Simulation summary

Task: estimate the HSE06 result for SrZrP2O8 in P-3, no. 147.
Answer: formation energy from the elements -2.94 eV/atom

Task: estimate the HSE06 result for MgYSc2O in P4/mmm (remark: doubtful: it includes the strain energy of another functional's geometry).
Answer: formation energy from the elements -1.24 eV/atom

Q: What does r²SCAN+D4 give for Ga5P4Sb in I-4, no. 82?
A: The formation energy from the elements is -0.43 eV/atom.

Task: estimate the r²SCAN+D3(BJ) result for TiPt3S6Te2 in P3m1, no. 156.
Answer: formation energy from the elements -0.29 eV/atom

Q: What does r²SCAN give for Li7O2Cl3 in I4/mmm, no. 139?
A: The formation energy from the elements is -2.04 eV/atom.

Task: estimate the HSE06 result for MgZn2Te3 in Imm2.
Answer: formation energy from the elements -0.75 eV/atom

Q: What does PBEsol give for La4Ga4O4Se3S5 in Pm, no. 6?
A: The formation energy from the elements is -1.90 eV/atom.

Q: What does HSE06 give for NiGa2Se4 in I-4 (remark: doubtful: it includes the strain energy of another functional's geometry)?
A: The formation energy from the elements is -0.61 eV/atom.

Q: What does AM05 give for HfRuFe4 in F-43m, no. 216 (remark: doubtful: it includes the strain energy of another functional's geometry)?
A: The formation energy from the elements is -0.11 eV/atom.

Task: estimate the GAM result for Mg3Ni4Pd2Sb3 in Imm2, no. 44.
Answer: formation energy from the elements -0.35 eV/atom

Q: What does r²SCAN+rVV10 give for HgSn2ZnTe4 in C2/m (remark: doubtful: it includes the strain energy of another functional's geometry)?
A: The formation energy from the elements is -0.21 eV/atom.

Q: What does r²SCAN+D3(BJ) give for Na2LiO3 in Cm, no. 8 (remark: doubtful: it includes the strain energy of another functional's geometry)?
A: The formation energy from the elements is -1.28 eV/atom.

Q: What does r²SCAN+rVV10 give for MgTa2Se6 in Imm2, no. 44 (remark: doubtful: it includes the strain energy of another functional's geometry)?
A: The formation energy from the elements is -0.74 eV/atom.

Q: What does rSCAN give for SnCdS2 in P-3m1, no. 164 (remark: doubtful: it includes the strain energy of another functional's geometry)?
A: The formation energy from the elements is -0.48 eV/atom.

Task: estimate the PBEsol result for ZnCo2In in P4/mmm, no. 123.
Answer: formation energy from the elements 0.09 eV/atom

Q: What does PBEsol give for Cd2Mg2SSe3 in P3m1, no. 156?
A: The formation energy from the elements is -0.91 eV/atom.